We ran r²SCAN+U fit to orders, mean field on CoFe2O4 (Imma) (transition: Curie) and found that its mean-field Curie temperature from energy mapping is 936 K. We ran r²SCAN fit to orders, mean field on Cr5RbTe6Se2 (C2/m) and found that its mean-field Curie temperature from energy mapping is 413 K.